{"compound": "amorphous Al₂O₃ with 7.2 OH groups/nm²", "system": "F atom (bonded to 2 Al of the surface) of reacted XeF2 (split into Xe (with no bond to the surface) and 2 × F (on Al)), adsorbed at a surface density of 0.90 × 10¹⁴ per cm²", "method": "HSE06 ΔSCF on r2SCAN+rVV10 geometries", "remark": "not checked against measurements; one small patch, and a learned potential made the glass; the surface is metastable, as it has a lower form; other products may be lower", "F 1s binding energy minus that of F bonded to Xe in gaseous XeF₂ [eV]": -1.26}
{"compound": "monoclinic hafnium oxide", "space_group": "P2₁/c", "system": "silver atom occupying a hafnium lattice site, μ_tot(q = 0) = 1 μB, μ_tot(q = -1) = 0 μB", "method": "DD-r2SCAN", "remark": "one charge is never the lowest (negative U); such values missed their lab check", "vertical emission energy for radiative electron capture at charge state 0 [eV]": 3.49, "vertical electron photoionization energy of the defect in charge state -1 [eV]": 6.30}